Simulation summary

Compound, Theory, Remark, Hopping barrier along the easiest diffusion direction [eV]
single Mn atom adsorbed on Mo(110), r2SCAN+rVV10, this method missed its lab check on barriers, 0.270
isolated Cu adatom on a pseudomorphic Pt monolayer on W(110), r2SCAN+rVV10, not checked against measurements; the added element's arrangement is assumed, 0.301
a single Mo adatom on Ru(0001) with Ga in a quarter of its top layer, GGA-PBEsol, not checked against measurements; the added element's arrangement is assumed, 1.246
single Co adatom on 3% biaxially tensile-strained Cu(111), r2SCAN+rVV10, not checked against measurements, 0.044